WReNi2Ir2 in P21/m, no. 11 by r²SCAN => cohesive energy 6.67 eV/atom, states at Fermi level 0.60 per eV per atom
Ir2TaAl in Fm-3m, no. 225 by r²SCAN => cohesive energy 7.09 eV/atom
UFeCoSi2 in P4/nmm, no. 129 by r²SCAN => cohesive energy 5.35 eV/atom
CoNi2Al4 in P4/mmm by r²SCAN => cohesive energy 4.57 eV/atom, states at Fermi level 0.321 per eV per atom
Li2Mn3Te4 in I-42m, no. 121 by r2SCAN+rVV10 => cohesive energy 3.32 eV/atom
K3W2Cl9 in P63/m, no. 176 by r2SCAN+rVV10 => cohesive energy 3.85 eV/atom